Simulation summary

| Compound | Case | Method | Remark | r(Ge-Si) [Å] | Length of the shortest germanium–germanium bond [Å] | Ge-Ge bond length (max) [Å] | r(Ge_surf–Si_ads) [Å] |
|---|---|---|---|---|---|---|---|
| adsorbate-free (100) surface of Si0.5Ge0.5 with p(2×2)-ordered tilted dimers | surface Ge atom (bonded to Si and 2 Ge, and to Si of the adsorbate; 0.3 Å below the adsorbate-free surface's top heavy atom) beside reacted SiMe3Cl (split into C3H9Si (on Ge) and Cl (on Si)), surface concentration Γ = 0.82 nm⁻² | r²SCAN+rVV10 | one random arrangement of the alloy; other products may be lower | 2.45 | 2.45 | 2.47 | 2.39 |